Simulation summary

According to hybrid DFT (HSE06), an aluminum monovacancy in AgAlCdTe3 (space group Cm) (remark: further charges may be stable) has a transition level ε(1+/1-) measured from the VBM of 0.16 eV, a transition level ε(1+/1-) measured down from the CBM of 1.16 eV, a transition level ε(1-/2-) measured from the VBM of 0.68 eV and a transition level ε(1-/2-) measured down from the CBM of 0.65 eV.
At the r²SCAN with HSE06 band edges level, a tungsten monovacancy in double perovskite Ca2MgO6W shows a transition level ε(4+/3+) measured from the VBM of 0.80 eV.
At the DD-RSH-CAM level, interstitial hydrogen in InO4V-V shows a transition level ε(1+/0) measured from the VBM of 1.92 eV and a donor ionization energy (1+/0) of 1.95 eV.
At the hybrid DFT (HSE06) level, interstitial cobalt in amorphous TiO (atomic ratio Ti:O = 33.3:66.7) (mean over sites) (remark: this method failed its lab check; a learned potential made the glass; the carrier often lies away from the defect) shows a transition level ε(4+/3+) measured from the VBM of 1.70 eV, a transition level ε(4+/3+) measured down from the CBM of 2.54 eV, a transition level ε(4+/2+) measured from the VBM of 1.55 eV and a transition level ε(4+/2+) measured down from the CBM of 2.69 eV.